Relaxed structures from a DFT study of Ga on Si's site at the C core of the 30° Shockley partial in SiC (F-43m)

They can include metastable forms and reference structures, such as a clean host or a free molecule. Learned potentials proposed many of the starting structures, and made any amorphous part.

The defect in the dipole's cell (C288GaSi287, charge -1), relaxed in r2SCAN:
576
Lattice="16.4965 -15.1155 0.7512 15.6266 15.1155 -0.6638 0 0 12.3218" pbc="T T T"
C 9.608 7.231 -0.272
Si 20.341 5.346 -0.167
C 20.322 7.222 -0.173
Si 11.404 7.853 -0.188
Si 22.092 7.859 -0.229
C 11.423 9.748 -0.167
C 16.854 2.197 -0.055
Si 13.272 2.826 -0.092
Si 18.617 2.831 -0.08
C 13.225 4.712 -0.142
C 18.573 4.713 -0.124
Si 15.004 5.337 -0.122
C 14.987 7.223 -0.132
Si 16.767 7.849 -0.128
C 16.769 9.732 -0.104
Si 13.22 10.371 -0.107
Si 18.547 10.36 -0.123
C 18.563 12.234 -0.072
Si 11.676 0.303 0.032
Si 16.935 0.312 0.03
C 13.267 12.261 -0.036
Si 15.069 12.898 -0.016
C 9.995 -0.359 0.097
Si 9.983 -2.25 0.219
Si 20.632 -2.187 0.179
C 22.519 -5.33 0.318
C 8.279 -3.018 0.338
C 24.321 -2.759 0.334
Si 8.254 -4.826 0.355
Si 24.314 -4.681 0.388
C 6.463 -5.398 0.451
Si 4.703 -2.236 0.535
C 4.706 -0.385 0.585
Si 26.149 -2.174 0.653
Si 3.065 0.305 0.741
C 31.68 -0.322 0.847
Si 29.93 0.317 0.898
C 3.246 2.205 0.922
C 26.303 -0.285 0.955
Si 5.077 2.818 1.005
Si 26.524 2.894 1.137
C 5.096 4.726 1.057
C 7.438 -0.549 1.178
C 26.546 4.764 1.168
Si 6.904 5.322 1.194
Si 8.709 7.875 1.242
C 8.786 2.149 1.322
C 24.752 2.347 1.257
C 10.528 4.705 1.33
Si 22.995 5.387 1.286
C 22.984 7.252 1.293
Si 10.561 2.81 1.385
Si 21.272 2.846 1.401
C 15.904 4.71 1.427
C 21.236 4.727 1.364
Si 12.313 5.335 1.381
Si 17.678 5.34 1.416
C 12.305 7.227 1.366
C 17.658 7.222 1.407
Si 14.093 7.852 1.405
Si 19.434 7.852 1.378
C 14.106 9.742 1.433
C 19.431 9.728 1.399
Si 15.894 10.37 1.448
C 23.087 -0.309 1.49
C 14.181 2.196 1.473
C 19.516 2.205 1.465
Si 15.951 2.826 1.473
C 15.933 12.258 1.51
Si 17.726 12.894 1.498
C 12.527 -0.323 1.616
C 17.845 -0.317 1.583
Si 9.005 0.264 1.552
Si 14.279 0.31 1.581
Si 19.6 0.32 1.551
Si 24.727 0.528 1.592
C 14.402 -12.902 1.694
Si 16.189 -12.274 1.675
C 16.232 -10.382 1.733
Si 18.021 -9.757 1.746
Si 16.219 -4.719 1.738
C 16.173 -2.833 1.687
Si 12.605 -2.208 1.702
Si 17.941 -2.202 1.683
Si 12.692 -9.737 1.779
C 12.691 -7.857 1.795
C 18.032 -7.863 1.766
Si 14.465 -7.231 1.765
Si 19.82 -7.237 1.802
C 14.446 -5.347 1.751
C 19.81 -5.344 1.781
Si 10.885 -4.732 1.811
Si 21.597 -4.711 1.83
C 10.853 -2.851 1.774
C 21.556 -2.821 1.764
Si 7.363 -2.298 1.813
Si 23.334 -2.158 1.785
C 23.416 -7.879 1.92
Si 9.136 -7.248 1.894
C 9.125 -5.384 1.903
C 25.22 -5.327 1.965
Si 5.576 -4.753 2.007
C 5.588 -2.887 2.036
Si 27.026 -4.725 2.112
Ga 5.83 0.278 2.147
C 27.066 -2.832 2.189
Si 28.885 -2.216 2.264
C 2.192 -0.328 2.281
Si 0.45 0.313 2.328
C 29.029 -0.322 2.417
Si 27.298 0.324 2.505
C 6.007 2.269 2.541
C 27.379 2.225 2.646
Si 25.662 5.385 2.73
Si 7.809 2.766 2.783
Si 23.891 2.947 2.825
C 7.828 4.689 2.771
C 23.878 4.798 2.814
Si 9.61 5.331 2.842
C 9.613 7.238 2.809
Si 22.095 7.869 2.849
C 22.164 2.224 2.941
C 13.22 4.708 2.939
Si 20.343 5.35 2.912
C 14.987 7.223 2.949
C 20.324 7.228 2.907
Si 11.406 7.859 2.892
C 11.422 9.755 2.914
Si 22.224 0.333 3.041
C 11.483 2.186 2.967
C 16.857 2.198 3.024
Si 13.263 2.819 2.991
Si 18.619 2.832 3
C 18.575 4.715 2.956
Si 15.002 5.336 2.959
Si 16.769 7.852 2.952
C 16.776 9.738 2.977
Si 13.218 10.373 2.975
Si 18.559 10.368 2.957
C 13.26 12.265 3.048
C 18.596 12.252 3.01
C 15.192 -0.32 3.127
C 20.486 -0.309 3.119
Si 11.578 0.304 3.129
Si 16.944 0.312 3.109
Si 15.06 12.899 3.065
C 17.061 -12.905 3.204
Si 18.865 -12.281 3.219
C 13.511 -2.84 3.241
C 18.854 -2.831 3.249
Si 15.27 -2.205 3.214
C 9.788 -0.34 3.211
Si 13.531 -12.266 3.253
C 13.568 -10.376 3.303
C 18.907 -10.383 3.287
Si 15.349 -9.75 3.282
Si 20.706 -9.761 3.343
C 15.355 -7.861 3.301
Si 11.802 -7.234 3.347
Si 17.137 -7.235 3.303
C 11.786 -5.357 3.336
C 17.121 -5.346 3.287
Si 13.551 -4.722 3.291
Si 18.901 -4.718 3.304
Si 9.938 -2.215 3.306
Si 20.628 -2.193 3.264
C 10.033 -7.868 3.407
C 20.721 -7.859 3.358
Si 22.517 -7.236 3.433
C 22.522 -5.325 3.399
Si 8.216 -4.731 3.445
C 8.177 -2.817 3.44
C 24.331 -2.748 3.41
C 6.456 -5.376 3.53
Si 24.318 -4.676 3.467
Si 4.763 -2.227 3.636
Si 26.18 -2.185 3.731
C 4.878 -0.371 3.817
Si 3.145 0.299 3.827
C 31.654 -0.322 3.932
C 26.419 -0.317 4.047
Si 29.909 0.317 3.988
Si 24.774 0.527 3.957
C 3.261 2.204 3.997
Si 5.081 2.83 4.058
C 5.101 4.731 4.148
Si 26.539 2.901 4.222
C 26.552 4.769 4.249
C 24.782 2.341 4.342
Si 6.907 5.325 4.269
Si 8.709 7.877 4.321
C 8.751 2.134 4.419
C 10.52 4.696 4.412
C 21.234 4.728 4.444
Si 22.993 5.391 4.372
C 12.303 7.224 4.445
C 22.983 7.255 4.373
C 19.512 2.205 4.545
Si 10.547 2.797 4.472
Si 21.268 2.847 4.484
C 15.904 4.71 4.507
Si 12.31 5.33 4.463
Si 17.678 5.339 4.496
C 17.658 7.221 4.488
Si 19.433 7.849 4.459
Si 14.092 7.85 4.485
C 14.106 9.74 4.512
C 19.429 9.725 4.483
Si 15.894 10.37 4.526
C 23.197 -0.272 4.596
Si 14.281 0.309 4.642
Si 19.588 0.321 4.64
C 14.183 2.195 4.55
Si 15.952 2.825 4.552
C 15.933 12.258 4.586
Si 17.722 12.899 4.569
C 12.531 -0.327 4.663
C 17.837 -0.317 4.667
C 14.394 -12.902 4.775
Si 16.183 -12.272 4.755
C 16.23 -10.38 4.813
Si 18.02 -9.753 4.826
C 18.032 -7.86 4.847
Si 14.467 -7.231 4.846
C 14.446 -5.347 4.833
Si 16.219 -4.719 4.82
C 10.855 -2.858 4.828
C 16.171 -2.834 4.769
C 21.573 -2.807 4.844
Si 12.607 -2.212 4.769
Si 17.939 -2.202 4.766
Si 8.917 0.265 4.815
Si 12.695 -9.734 4.86
C 12.693 -7.855 4.877
Si 19.822 -7.233 4.884
C 9.126 -5.384 4.947
C 19.814 -5.338 4.863
Si 10.887 -4.736 4.878
Si 21.604 -4.703 4.911
Si 23.363 -2.14 4.873
C 23.417 -7.877 5.001
Si 9.136 -7.249 4.954
C 25.219 -5.326 5.046
Si 5.575 -4.769 5.099
Si 7.332 -2.294 5.093
Si 27.025 -4.725 5.198
C 5.579 -2.911 5.152
C 27.06 -2.832 5.283
C 2.182 -0.321 5.338
Si 28.878 -2.209 5.352
Si 0.444 0.316 5.392
Si 5.696 0.281 5.381
C 29.005 -0.315 5.52
Si 27.251 0.336 5.605
C 5.951 2.178 5.618
C 7.331 -0.488 5.683
C 27.378 2.229 5.732
Si 25.657 5.387 5.809
Si 7.791 2.756 5.873
Si 23.896 2.906 5.893
C 7.807 4.675 5.852
C 23.881 4.777 5.889
Si 9.603 5.322 5.923
C 9.608 7.231 5.889
Si 22.093 7.858 5.931
C 11.5 2.186 6.045
C 22.161 2.225 6.016
C 13.224 4.711 6.019
C 18.573 4.713 6.037
Si 15.003 5.337 6.039
Si 20.341 5.346 5.993
C 14.987 7.224 6.029
C 20.322 7.223 5.988
Si 11.404 7.853 5.972
Si 16.768 7.851 6.033
C 11.423 9.749 5.994
Si 18.551 10.364 6.037
Si 22.257 0.344 6.103
C 16.854 2.197 6.106
Si 13.27 2.825 6.069
Si 18.617 2.831 6.081
C 16.772 9.736 6.058
Si 13.22 10.371 6.054
C 18.569 12.247 6.091
C 13.266 12.261 6.126
Si 15.067 12.899 6.145
C 15.175 -0.32 6.208
C 20.503 -0.303 6.182
Si 11.663 0.3 6.197
Si 16.935 0.311 6.191
C 17.06 -12.902 6.28
Si 13.529 -12.267 6.337
Si 18.864 -12.277 6.291
C 13.501 -2.836 6.322
C 18.857 -2.829 6.327
Si 15.264 -2.205 6.295
Si 20.632 -2.187 6.34
C 9.971 -0.363 6.268
C 13.568 -10.377 6.385
C 18.906 -10.381 6.365
Si 15.349 -9.75 6.363
Si 20.704 -9.759 6.424
C 15.356 -7.861 6.382
C 20.72 -7.86 6.441
Si 11.798 -7.232 6.427
Si 17.138 -7.235 6.384
C 11.778 -5.352 6.417
C 17.122 -5.346 6.368
Si 13.547 -4.72 6.371
Si 18.903 -4.717 6.385
Si 9.986 -2.252 6.382
C 10.025 -7.856 6.486
Si 22.515 -7.238 6.513
C 22.519 -5.329 6.481
Si 8.253 -4.816 6.52
Si 24.315 -4.68 6.549
C 8.273 -2.996 6.511
C 24.321 -2.758 6.495
C 6.465 -5.398 6.612
Si 4.708 -2.233 6.71
Si 26.149 -2.173 6.814
C 4.732 -0.339 6.847
Si 3.045 0.315 6.914
C 31.675 -0.321 7.012
C 26.302 -0.285 7.116
Si 29.926 0.317 7.061
C 3.235 2.21 7.083
Si 5.059 2.818 7.145
C 5.097 4.716 7.227
Si 26.524 2.893 7.297
C 26.546 4.764 7.328
C 7.367 -0.505 7.42
C 24.752 2.347 7.417
Si 6.903 5.318 7.354
Si 22.996 5.386 7.446
Si 8.707 7.872 7.403
C 8.785 2.145 7.481
Si 10.563 2.808 7.546
C 10.525 4.702 7.49
C 21.236 4.727 7.525
Si 12.312 5.333 7.543
C 12.304 7.225 7.526
C 22.985 7.25 7.453
Si 19.434 7.85 7.539
C 14.181 2.195 7.633
C 19.516 2.205 7.626
Si 15.951 2.825 7.634
Si 21.272 2.845 7.561
C 15.904 4.71 7.588
Si 17.678 5.34 7.577
C 17.658 7.222 7.568
Si 14.092 7.852 7.567
C 14.105 9.741 7.594
C 19.431 9.728 7.559
Si 15.893 10.37 7.609
C 17.845 -0.317 7.743
C 23.087 -0.309 7.652
Si 8.999 0.266 7.726
Si 14.279 0.309 7.74
Si 19.6 0.321 7.711
C 15.932 12.259 7.672
Si 17.722 12.895 7.66
Si 16.186 -12.273 7.836
C 16.173 -2.834 7.847
Si 17.941 -2.202 7.844
C 12.526 -0.325 7.774
Si 24.727 0.528 7.753
C 14.4 -12.902 7.856
C 16.231 -10.381 7.895
Si 18.019 -9.756 7.908
Si 12.692 -9.738 7.939
C 18.031 -7.863 7.929
Si 14.466 -7.232 7.925
C 14.446 -5.347 7.911
C 19.81 -5.343 7.944
Si 16.22 -4.719 7.898
C 10.857 -2.855 7.933
C 21.556 -2.821 7.925
Si 12.608 -2.21 7.862
Si 23.333 -2.158 7.946
C 12.691 -7.857 7.955
Si 19.819 -7.236 7.966
Si 10.888 -4.736 7.971
Si 21.597 -4.711 7.992
Si 7.359 -2.307 7.994
C 23.415 -7.883 8.082
Si 9.137 -7.25 8.052
C 9.127 -5.385 8.061
C 25.219 -5.329 8.126
Si 5.578 -4.766 8.167
C 5.591 -2.899 8.196
Si 27.025 -4.727 8.273
C 27.064 -2.833 8.35
Si 5.795 0.269 8.286
Si 28.883 -2.216 8.425
C 2.185 -0.326 8.447
Si 0.441 0.314 8.494
C 29.025 -0.322 8.578
Si 27.295 0.324 8.666
C 5.989 2.153 8.676
C 27.377 2.225 8.807
Si 7.816 2.741 8.947
C 7.813 4.664 8.931
Si 25.662 5.383 8.89
Si 23.891 2.947 8.986
C 23.878 4.797 8.975
Si 9.605 5.319 9.004
C 9.608 7.229 8.97
Si 22.096 7.864 9.01
C 11.484 2.183 9.128
C 22.164 2.224 9.102
C 13.22 4.707 9.1
C 18.575 4.714 9.116
Si 15.002 5.336 9.12
Si 20.343 5.349 9.073
C 14.987 7.223 9.109
C 20.325 7.227 9.067
Si 11.402 7.854 9.053
Si 16.769 7.852 9.113
C 16.777 9.739 9.138
C 11.419 9.751 9.075
Si 13.216 10.371 9.136
Si 18.56 10.368 9.119
Si 22.223 0.332 9.202
C 16.857 2.198 9.185
Si 13.265 2.818 9.152
Si 18.619 2.832 9.16
C 13.257 12.263 9.208
C 18.6 12.256 9.169
Si 15.057 12.898 9.227
C 15.194 -0.32 9.285
C 20.485 -0.309 9.28
Si 11.585 0.3 9.289
Si 16.945 0.312 9.269
C 17.058 -12.904 9.367
Si 13.529 -12.266 9.415
Si 18.859 -12.279 9.382
C 18.905 -10.384 9.45
Si 15.348 -9.75 9.444
C 17.12 -5.346 9.449
C 13.512 -2.841 9.401
C 18.853 -2.83 9.41
Si 15.271 -2.205 9.375
Si 20.628 -2.193 9.426
C 9.798 -0.347 9.366
C 13.567 -10.376 9.465
Si 20.703 -9.766 9.507
C 15.354 -7.86 9.463
C 20.72 -7.864 9.52
Si 11.803 -7.236 9.507
Si 17.136 -7.235 9.464
C 11.787 -5.359 9.497
Si 13.552 -4.723 9.451
Si 18.9 -4.717 9.466
Si 9.944 -2.223 9.466
C 10.034 -7.871 9.566
Si 22.516 -7.24 9.595
C 22.521 -5.328 9.56
Si 8.221 -4.742 9.605
Si 24.317 -4.678 9.628
C 8.185 -2.831 9.598
C 24.33 -2.749 9.572
C 6.459 -5.383 9.69
Si 4.772 -2.244 9.784
Si 26.179 -2.186 9.892
C 4.953 -0.353 9.874
Si 3.151 0.296 9.978
C 31.646 -0.323 10.093
Si 29.904 0.318 10.149
Si 24.773 0.527 10.118
C 26.418 -0.318 10.209
C 3.263 2.195 10.156
Si 5.079 2.801 10.226
C 5.104 4.707 10.299
Si 26.538 2.901 10.383
C 26.551 4.769 10.411
Si 6.906 5.314 10.433
C 24.781 2.341 10.503
Si 22.993 5.389 10.533
C 22.983 7.253 10.534
Si 8.707 7.872 10.483
C 8.754 2.125 10.579
Si 10.55 2.794 10.634
Si 21.268 2.847 10.645
C 10.518 4.693 10.573
C 21.234 4.728 10.606
Si 12.309 5.329 10.624
C 12.302 7.222 10.606
C 17.657 7.22 10.648
Si 14.091 7.849 10.646
Si 19.432 7.848 10.62
C 19.428 9.723 10.643
C 14.185 2.195 10.711
C 19.512 2.205 10.706
Si 15.953 2.825 10.713
C 15.905 4.71 10.667
Si 17.678 5.339 10.657
C 14.105 9.739 10.672
Si 15.893 10.368 10.688
C 15.932 12.257 10.745
Si 17.722 12.896 10.732
C 12.541 -0.328 10.82
C 17.837 -0.317 10.828
C 23.196 -0.273 10.757
Si 14.286 0.309 10.802
Si 19.588 0.321 10.801
C 14.393 -12.902 10.937
Si 16.182 -12.271 10.918
C 16.171 -2.833 10.931
Si 12.609 -2.212 10.929
Si 17.938 -2.202 10.927
C 16.228 -10.38 10.975
Si 18.018 -9.754 10.989
Si 12.694 -9.734 11.022
C 12.692 -7.855 11.039
C 18.031 -7.86 11.008
Si 14.466 -7.23 11.008
Si 19.821 -7.234 11.045
C 14.446 -5.346 10.995
C 19.813 -5.339 11.023
Si 10.888 -4.739 11.038
Si 16.219 -4.719 10.981
C 10.858 -2.86 10.988
C 21.573 -2.808 11.005
Si 23.362 -2.14 11.034
Si 8.935 0.253 10.972
Si 9.138 -7.255 11.113
C 9.13 -5.395 11.105
Si 21.603 -4.704 11.071
C 23.416 -7.886 11.161
C 25.218 -5.329 11.207
Si 7.342 -2.311 11.246
Si 5.576 -4.774 11.257
C 5.582 -2.918 11.301
Si 27.023 -4.727 11.359
C 27.06 -2.834 11.443
Si 28.877 -2.21 11.513
C 2.184 -0.325 11.481
Si 0.446 0.314 11.545
Si 5.726 0.269 11.54
C 29.003 -0.316 11.682
C 7.364 -0.509 11.819
Si 27.25 0.336 11.766
C 5.961 2.169 11.78
C 27.377 2.229 11.893
Si 7.796 2.751 12.04
C 7.808 4.672 12.013
Si 25.657 5.387 11.972
Si 23.896 2.906 12.055
C 23.881 4.777 12.05
Si 9.603 5.321 12.086
C 11.503 2.189 12.206
C 22.16 2.225 12.177
C 20.502 -0.303 12.343
Si 22.257 0.344 12.265
C 17.063 -12.904 12.44
C 15.176 -0.319 12.37
Si 13.529 -12.267 12.499
Si 18.869 -12.283 12.46
C 13.568 -10.376 12.546
C 18.908 -10.386 12.523
Si 15.348 -9.75 12.525
C 15.356 -7.861 12.544
Si 17.137 -7.235 12.545
C 17.122 -5.346 12.529
Si 13.546 -4.719 12.533
Si 18.902 -4.717 12.545
C 13.501 -2.835 12.484
C 18.856 -2.829 12.488
Si 15.263 -2.204 12.456
Si 20.705 -9.766 12.582
C 10.024 -7.856 12.649
C 20.72 -7.863 12.595
Si 11.798 -7.231 12.589
C 11.777 -5.351 12.58
Si 22.515 -7.241 12.673
